Simulation summary

* monoclinic ZrHfO4 (C2/m): PBE shortest distance between zirconium and a neighbouring atom 2.203 Å
* monoclinic ZrO2: PBE shortest distance between zirconium and a neighbouring atom 2.058 Å
* monoclinic Zr2N2O (Pm): PBEsol shortest distance between zirconium and a neighbouring atom 2.126 Å